Computed values

Q: What does r2SCAN meta-GGA give for Cu2InBS4 (space group I-42m)?
A: The atomic volume is 17.3 A^3/atom.

Task: estimate the r2SCAN meta-GGA result for Sc2TeS2 (space group Fddd).
Answer: atomic volume 24.4 A^3/atom

Task: estimate the r2SCAN meta-GGA result for Sc8InS4 (space group I4/m).
Answer: atomic volume 20.7 A^3/atom

Q: What does r2SCAN+rVV10 give for Ga4SnAs2Se (space group I-42m)?
A: The atomic volume is 24.5 A^3/atom.